Simulation summary

r2SCAN run on Dy-Pt-Ga compound DyPtGa (Pnma) finished: mean linear thermal expansion coefficient at room temperature within the full quasi-harmonic approximation (r2SCAN) = 12.7 10⁻⁶/K, r²SCAN fraction of the positive part of CTE(300 K) compensated by modes with γ_i < 0 = 0.0 %
r2SCAN run on molybdenum aluminum silicide MoAlSi (P3212) finished: mean linear thermal expansion coefficient at room temperature within the full quasi-harmonic approximation (r2SCAN) = 7.4 10⁻⁶/K, r²SCAN fraction of the positive part of CTE(300 K) compensated by modes with γ_i < 0 = 0.0 % [measured: MoAlSi (TaSi2 type, P6222): linear thermal expansion coefficient = 10.8 10⁻⁶/K (along c, mean up to 800 C, X-ray lattice parameters)]